First-principles data

compound  symmetry  theory  result
Ba3Ge2Si2  C2/m  r²SCAN  mean Bader basin volume (Ba) 29.7 Å³; mean Bader basin volume (Ge) 37.3 Å³; mean Bader basin volume (Si) 25.6 Å³
montebrasite (LiAl(PO4)(OH))  -  r²SCAN  mean Bader basin volume (Li) 3.0 Å³; mean Bader basin volume (Al) 3.2 Å³; mean Bader basin volume (H) 1.7 Å³; mean Bader basin volume (P) 2.7 Å³; mean Bader basin volume (O) 13.9 Å³
ordered K0.5Li1.5PaSe3  C2/m  r2SCAN+rVV10  mean Bader basin volume (K) 20.0 Å³; mean Bader basin volume (Li) 4.3 Å³; mean Bader basin volume (Pa) 21.6 Å³; mean Bader basin volume (Se) 38.9 Å³
Sc2Ni3Al9  C2/c  r²SCAN  mean Bader basin volume (Sc) 11.7 Å³; mean Bader basin volume (Ni) 27.1 Å³; mean Bader basin volume (Al) 11.5 Å³
Fr2TlRhF6  Fm-3m  r²SCAN  mean Bader basin volume (Fr) 37.8 Å³; mean Bader basin volume (Tl) 26.0 Å³; mean Bader basin volume (Rh) 11.9 Å³; mean Bader basin volume (F) 14.7 Å³
ordered PbTe0.5Se0.5  R-3m  r2SCAN+rVV10  mean Bader basin volume (Pb) 26.6 Å³; mean Bader basin volume (Te) 39.8 Å³; mean Bader basin volume (Se) 32.7 Å³
double perovskite Ca2AlTaO6  -  r²SCAN  mean Bader basin volume (Ca) 11.2 Å³; mean Bader basin volume (Al) 3.2 Å³; mean Bader basin volume (Ta) 8.7 Å³; mean Bader basin volume (O) 12.7 Å³
ZnAu2I4  I-42m  r2SCAN+rVV10  mean Bader basin volume (Au) 28.8 Å³; mean Bader basin volume (Zn) 15.7 Å³; mean Bader basin volume (I) 41.0 Å³